Calculated properties

PBEsol on HSE06 geometries predicts that a Sb_C center in C in Fd-3m, #227 (charge 0, spin 1/2, about C3v symmetry, nucleus: C with 4 C at 1.54 to 1.55 Å, 6.13 Å from the atom with the most spin) (remark: the cell is far too small for this state) has a ¹³C Fermi contact term a of 37.1 MHz, a b(¹³C) (where A∥ = a + 2b) of 0.04 MHz and a spin density integrated over the atom's Voronoi cell of 0.007 electrons.
r2SCAN on HSE06 geometries predicts that B on C's site next to Cl on C's site in 4H-SiC in P63mc (4H polytype, charge -1, spin 1/2, on the hexagonal site of C and the quasi-cubic site of C, about C1 symmetry, nucleus: C with 4 Si at 1.83 to 1.90 Å, 1.83 Å from the atom with the most spin) (remark: in a test radical the isotropic part was over 25% off the all-electron value) has a ¹³C Fermi contact term a of 28.6 MHz and a b(¹³C) (where A∥ = a + 2b) of 2.55 MHz.